DFT results

compound  case  theory  remark  log10 k_fwd (k_fwd in s⁻¹, adsorbed reactant) at 250 °C
OH-terminated amorphous SiO2 (4.1 OH nm⁻²)  reaction O-H* + Ru(EtCp)(dmpd) → O-Ru(EtCp)* + Hdmpd (Ru(EtCp)(dmpd) = (2,4-dimethylpentadienyl)(ethylcyclopentadienyl)ruthenium) at a full inhibitor layer of butylphosphonic acid (bound by BuPO3H2 + OH* → PC4H10O3* + H2O; 3.4 per nm²), less one molecule per cell,, supercell area 1.45 nm², p_gas = 10 Pa  transition-state theory on ωB97M-V//r²SCAN+rVV10  not checked against measurements; an unconfirmed saddle; one patch of a glass that a learned potential made; the slab has a lower form; with estimated vibrations  -2.2